When Au6In2Ge (C2/m) is calculated with DFT (r2SCAN), the density of states within about 0.2 eV of the Fermi energy is 0.282 states/eV per atom.
When trigonal Ga$_{2}$AlAs$_{2}$Bi (#156) (using the Ga$_{2}$AlAs$_{2}$Sb cell parameters) is calculated with DFT (PBEsol), the G$_{H}$ is 26.70 GPa, the E$_{VRH}$ is 70.55 GPa, the single-crystal elastic constant C11 is 100.4 GPa, the single-crystal elastic constant C12 is 51.60 GPa, the single-crystal elastic constant C13 is 39.58 GPa and the single-crystal elastic constant C33 is 129.9 GPa.